{"formula": "V-Au compound V5Au7", "sg": "C2/m, #12", "xc": "PET-OMat-S (machine-learned potential)", "incompressibility [GPa]": 137}